{"formula": "clean RuAl(110) surface", "case": "surface Ru atom (bonded to 6 Al and 4 Ru, and to C of the adsorbate; 0.1 Å above the adsorbate-free surface's top heavy atom; one of 2 alike) beside intact adsorbed CF, coverage 1.00 per nm²", "xc": "r²SCAN ΔSCF on r²SCAN+rVV10 geometries", "remark": "its lab check passed, but had no case like this; its calibration, in a metal, may not carry over; at best metastable, as a reacted form is lower", "binding energy of the Ru 3d5/2 photoemission line (zero at the Fermi level, calibrated using one measured line) [eV]": 279.13}